{"formula": "(001) NiTa2O6 surface", "sg": "P4_2/mnm", "case": "4.5 Å film", "xc": "HSEsol", "largest atomic spin magnetic moment [μB]": 1.753}
{"formula": "(010) V2Rh3 surface", "sg": "Immm", "case": "5.4 Å film", "xc": "PBEsol", "remark": "doubtful: the cells may differ in a second way, such as a distortion that only some of them made, so their differences needn't come from the stated change", "largest atomic spin magnetic moment [μB]": 1.442}
{"formula": "Li2TlMnBr6", "sg": "P-1", "xc": "r2SCAN+rVV10", "largest atomic spin magnetic moment [μB]": 3.939}
{"formula": "Fe2PtPdNi2", "sg": "P4/mmm", "xc": "HSE06", "remark": "doubtful: the cells may be in different spin or electronic states, so their differences needn't come from the stated change", "largest atomic spin magnetic moment [μB]": 3.497}